r²SCAN+rVV10 predicts that BiAs (R32) (no spin) has a formation energy of 0.1 eV per atom.